Computed values

Task: estimate the DFT-r2SCAN result for Mg at the Sr position in cubic perovskite strontium ferrate(IV) (1-in-7 replacement) (remark: doubtful: the result may have an error that comes from the set-up or the analysis).
Answer: average distance from the dopant site to its 12 nearest neighbors 2.647 Å

Task: estimate the DFT-PBEsol result for ordered CdSe₀.₅Te₀.₅(010) surface in Cm (8.9 Å slab).
Answer: calculated band gap Eg 1.47 eV

Q: What does DFT-PBEsol give for Mg₃Ga in Pm3̄m?
A: The E_f is -0.08 eV atom⁻¹.

Q: What does vdW-DF-C09 give for Fe₃CoNi(110) surface in P4mm (3.5 Å slab)?
A: The calculated band gap Eg is 0.00 eV.

Task: estimate the r2SCAN+SOC result for Pt at the Au position in AuGa in Pnma (1-in-16 replacement).
Answer: DOS within ~0.4 eV of EF 0.244 states/eV per atom

Task: estimate the vdW-DF result for the (100) surface of Ba2InO3Cl in P4/nmm (6.3 Å film) (remark: doubtful: it includes the strain energy of another functional's geometry).
Answer: surface energy per unit area 0.81 J/m²

Task: estimate the DFT-PBEsol result for KYTe₄ in P4/nbm.
Answer: volume 32.9 Å³ per atom

Q: What does DFT-r2SCAN give for a neutral Mg vacancy in Mg2Au9Zn in P4/mmm (24-atom cell)?
A: The average nearest-neighbor outward relaxation at the defect site is -0.031 Å and the max. displacement of host atoms is 0.075 Å.

Q: What does r2SCAN+rVV10 give for Si substituting for Al (next to 10 Al, 1 Mo and 1 Ta) in TaMoCo3Al7 in P1 (1 in 21)?
A: The DOS within ~0.4 eV of EF is 0.657 states/eV per atom.

Task: estimate the DFT-r2SCAN result for Sb substituting for Bi (8-fold site) in CaCuBi2 in P4/nmm (1 in 16) (remark: doubtful).
Answer: DOS within ~0.4 eV of EF 0.423 states/eV per atom

Q: What does DFT (LDA) give for ScTa₂Ru(010) surface in Immm (9.0 Å slab)?
A: The WF is 4.10 eV.

Q: What does DFT (LDA) give for KV₂Cl₆ in P3̄1m?
A: The magnetic moment is 0.56 Bohr magnetons per atom.